Simulation summary

According to r2SCAN meta-GGA, HfIr in Cmcm has a density of 17.33 g/cm³, an energy above competing phases of 57 meV/atom, a cohesive energy of 7.74 eV/atom and a states at Fermi level of 0.51 per eV per atom.
According to r2SCAN+rVV10, AgAlSTe in I212121 has a volume of 25.2 Å³ per atom.
According to DFT (PBEsol), As3LaZn3(001) surface in C2/m has a surface energy of 0.23 J/m².
At the r2SCAN+rVV10 level, the (001) surface of Cd3Te2Br2 in P-4m2 shows an ionization energy of 6.55 eV.